Calculated properties

We ran PBEsol on the (100) surface of Pd3Cu7 (C2/m) (12.9 Å film) and found that its surface formation energy is 1.95 J/m2.

We ran PBEsol on the (110) Ag4Ba3Sn2 surface (C2/m, #12) (8.9 Å thick layer) and found that its surface formation energy is 0.78 J/m2.

We ran r²SCAN on the (110) surface of V4Cr5 (I4/mmm) (18.3 Å film) and found that its surface formation energy is 3.08 J/m2.

When the (100) D022 niobium trialuminide surface (I4/mmm, #139) (9.6 Å thick layer) is calculated with PBEsol, the surface formation energy is 2.20 J/m2.

When the (100) Al6Ti surface (C2/m, #12) (4.7 Å thick layer) is calculated with TM (remark: doubtful: it includes the strain energy of another functional's geometry), the surface formation energy is 1.28 J/m2.

We ran PBEsol on the (100) surface of V5Pd7 (C2/m) (12.2 Å film) and found that its surface formation energy is 2.45 J/m2.

When the (110) surface of ZrAu (P4/mmm) (10.7 Å film) is calculated with HSE06 (remark: doubtful: it includes the strain energy of another functional's geometry), the surface formation energy is 1.47 J/m2.

When the (010) HfO8SiTi2 surface (Cmm2, #35) (9.7 Å thick layer) is calculated with PBEsol, the surface formation energy is 0.99 J/m2.